Simulation summary

| Formula | Space group | Functional | ρ [g/cc] | Formation energy with respect to competing phases [meV/atom] | Cohesive energy per atom [eV per atom] |
|---|---|---|---|---|---|
| Na2Li3Ta5S10 | R3m | r²SCAN | 6.52 | 4 | 5.22 |